Calculated properties

Formula & Symmetry & System & Method & IP [eV] & experimental value \\
\hline
tetragonal Li2MgZrO4 & No. 119 & (100) surface plane, 10.5 Å film & GGA-PBEsol & 5.28 & - \\
wurtzite CdO & - & (10-10) surface plane, 15.7 Å film & PBE+D3(BJ) & 5.54 & - \\
trigonal ordered Ga0.5Al0.5N & No. 156 & (11-20) surface plane, 9.4 Å film & PBE+D4 & 5.81 & - \\
orthorhombic LiSi2N3 & No. 36 & (110) surface plane, 4.6 Å film & revTPSS & 5.18 & - \\
orthorhombic SiO2 & No. 33 & (010) surface plane, 7.1 Å film & GGA-PBE & 8.06 & SiO2 (amorphous): ionisation energy = 9.4 eV \\
ordered GeTe0.5Se0.5 & - & two-dimensional structure & vdW-DF-cx & 4.50 & - \\
orthorhombic Ga3P2Sb & No. 44 & (010) surface plane, 18.2 Å film & r²SCAN+rVV10 & 4.76 & - \\
monoclinic ScTaO4 & No. 12 & (001) surface plane, 13.0 Å film & GGA-PBEsol & 6.75 & - \\